When Al2 As1 Ga1 P2 (Cm, monoclinic) (+2% biaxial strain parallel to (001)) is calculated with HSE06@PBE, the calculated E<sub>gap</sub> is 2.03 eV.